formula	symmetry	case	method	result
intermetallic Sn2AuIn	#225	-	PET-OMAD-S (machine-learned potential)	formation energy 0.02 eV per atom
barium zirconium tin oxide (Ba3ZrSn2O9)	#65	-	GGA-PBE	formation energy -2.59 eV per atom
barium hydride iodide	#129	shear strain of +2.25% between the [100] and [001] directions	DFT-LDA	hole mass (harmonic mean over directions) 0.648 m_e; energy relative to the unstrained cell 0.862 meV/atom; shear stress 0.469 GPa
strontium manganese vanadium fluoride (Sr2Mn2VF12)	#2	-	r²SCAN	magnetic moment 0.65 μB per atom